With r2SCAN+rVV10, we obtain for tetrakis(ethylmethylamido)hafnium adsorbed on (0001) facet of wurtzite-type ZnO bearing 5.6 bridging hydroxyl (OH) groups per square nanometer (1.08 nm² supercell) (remark: includes a rearrangement of the surface; the polar slab has an unscreened field) a d_min(Hf_molecule–O_surface) of 2.05 angstrom, a d_min(N_molecule–Zn_surface) of 2.06 angstrom, a maximum adsorption-induced Hf–N bond stretching in the molecule of 18 % and a q_Bader of the adsorbed molecule of 0.10 e.
Calculations on tetrakis(dimethylamido)hafnium adsorbed on GaN(0001) with θ(OH) = 0.75 and θ(H2O) = 0.25 per top-layer Ga atom (1.05 nm² supercell) with r2SCAN+rVV10 (remark: a lower, reacted state exists; the polar slab has an unscreened field; the slab has a lower form) yield a d_min(Hf_molecule–O_surface) of 2.45 angstrom, a d_min(N_molecule–H_surface) of 1.65 angstrom, a maximum adsorption-induced Hf–N bond stretching in the molecule of 4 % and a q_Bader of the adsorbed molecule of 0.14 e.
Calculations on HfCl4 adsorbed on hydroxylated rutile SnO2(110), with 4.7 terminal OH and 4.7 bridging OH per nm² (1.29 nm² cell) with r2SCAN+rVV10 (remark: sensitive to the slab's thickness) yield a d_min(Hf_molecule–O_surface) of 2.20 angstrom, a d_min(Cl_molecule–H_surface) of 2.04 angstrom, a maximum adsorption-induced Hf–Cl bond stretching in the molecule of 9 % and a q_Bader of the adsorbed molecule of -0.05 e.
Calculations on tetrakis(tert-butoxo)hafnium adsorbed on bare amorphous HfO2 (1.19 nm² cell) with r2SCAN+rVV10 (remark: crowded by its periodic images; one patch of a glass that a learned potential made) yield a d_min(Hf_molecule–O_surface) of 1.96 angstrom, a d_min(O_molecule–Hf_surface) of 2.18 angstrom, a maximum adsorption-induced Hf–O bond stretching in the molecule of 18 % and a q_Bader of the adsorbed molecule of -0.03 e.
Calculations on HfCl4 adsorbed on a full inhibitor layer of acetylacetone (enol) (bound by Hacac + OH* → C5H7O2* + H2O; 2.8 per nm²), less one molecule per cell, on OH-terminated wz-CoO(0001), 5.7 bridge-bonded OH per nm², a model for cobalt's native oxide (1.40 nm² supercell) with r2SCAN+rVV10 yield a d_min(Hf_molecule–O_surface) of 2.01 angstrom, a height of the precursor's Hf relative to the undisturbed layer's topmost non-H atom of -1.1 angstrom and a q_Bader of the adsorbed molecule of -0.23 e.
Calculations on (cyclopentadienyl)tris(dimethylamido)hafnium adsorbed on amorphous InGaZnO4 surface with an OH density of 6.9 nm⁻² (1.16 nm² supercell) with r2SCAN+rVV10 (remark: one patch of a glass that a learned potential made; the slab has a lower form) yield a d_min(Hf_molecule–O_surface) of 2.13 angstrom, a d_min(N_molecule–Ga_surface) of 1.99 angstrom, a d_min(N_molecule–H_surface) of 1.66 angstrom, a maximum adsorption-induced Hf–N bond stretching in the molecule of 13 % and a q_Bader of the adsorbed molecule of 0.17 e.
Calculations on dichlorobis(cyclopentadienyl)hafnium adsorbed on non-crystalline RuO2 skin on Ru(0001) carrying 3.8 OH groups per nm² (native oxide of ruthenium, modelled) (1.57 nm² supercell) with r2SCAN+rVV10 (remark: includes a rearrangement of the surface; one patch of a glass that a learned potential made) yield a d_min(Hf_molecule–O_surface) of 2.15 angstrom, a d_min(Cl_molecule–Ru_surface) of 2.57 angstrom, a maximum adsorption-induced Hf–Cl bond stretching in the molecule of 17 % and a q_Bader of the adsorbed molecule of 0.28 e.